- pyrochlore Ca₂Sb₂O₇: DFT-r2SCAN calculated minimum direct band gap 0.56 eV
- TaMo₃(010) slab [Immm, orthorhombic]: DFT-r2SCAN workfunction 4.57 eV
- MgFeGe₂O₆ [C2/c, monoclinic]: r2SCAN+U V/N 11.2 Å^3/atom
- Hf₃Si [Cmcm, orthorhombic]: DFT-r2SCAN E_form -0.51 eV per atom
- Bi3Te2 [R-3m]: Meep, on r2SCAN+rVV10 wire-grid polarizer extinction ratio at 248 nm 10.7 dB, WGP transmission T (λ = 248 nm) 37 %
- YAgPb(112̄1) slab [P6̄2m, hexagonal]: DFT-r2SCAN surface formation energy 0.96 J/m^2
- AlVSe₂O₈ [P2₁/c, monoclinic], temperature: 300: Boltzmann equation in r2SCAN+U+rVV10 average lattice thermal conductivity at 300 K from the Boltzmann transport equation with r2SCAN+U 3.05 W/m·K, smallest eigenvalue of the κ_lat tensor (r2SCAN+U+vdW, T = 300 K) 1.92 W/m·K, lattice thermal conductivity anisotropy κ_max/κ_min at 300 K (r2SCAN+U, BTE) 2.06, avg. phonon Γ/ω (r2SCAN+U+vdW, 300 K) 2.2 %, proportion of κ_lat due to intermode phonon tunnelling at 300 K (Boltzmann transport, r²SCAN+U) 17.15 %
- chalcopyrite MgSnP₂: strained cells' levels (r2SCAN, without spin-orbit coupling) hole deformation potential 1.9 eV
- wurtzite-stannite Ag₂HgSnS₄: DFT-HSE06 calculated bandgap 1.03 eV [observed: band gap 1.32 eV (wurtzite-stannite)]
- Li₂Tl [Cmcm, orthorhombic]: DFT-r2SCAN calculated bandgap 0.00 eV
- Ga2C4As2N2H16Se7 [C2/c]: r2SCAN+rVV10 calculated bandgap 2.40 eV
- Sc₃S₄ [I4̄3d, cubic]: DFT-r2SCAN E_form -2.01 eV per atom
- Ag₂AlBSe₄ [I4̄, tetragonal], temperature: 300: DFT-PBEsol κ_L in the highest-conductivity direction (BTE, PBEsol, 300 K) 0.83 W/m·K, average lattice thermal conductivity of the isotopically pure crystal at 300 K (BTE, PBEsol) 0.76 W/m·K, four-phonon scattering fraction for heat-carrying phonons at 300 K (BTE, PBEsol) 25.0 %, phonon mean free path at 50% cumulative lattice thermal conductivity at 300 K (BTE, PBEsol) 4.3 nm, lattice thermal conductivity along the a axis at 300 K from the Boltzmann transport equation with the PBEsol functional 0.83 W/m·K, κ_L along b at 300 K (BTE, PBEsol) 0.83 W/m·K
- Sc2SbTe [R-3m]: r2SCAN+rVV10 magnetization M 0.00 μ_B/atom
- Y₂MgGa₂ [P4/mbm, tetragonal]: phonons alone in r2SCAN, at 300 K electron MFP at 300 K (r²SCAN, incl. SOC correction if any) 4.7 nm, resistivity due to electron-phonon scattering at 300 K 46.62 μΩ-cm
- CuGa₂AsTe₂ [I4̄m2, tetragonal]: DFT-HSE06 smallest vertical energy difference, up to 5 eV, between the electron band and the next band near the conduction band edge in HSE06 0.61 eV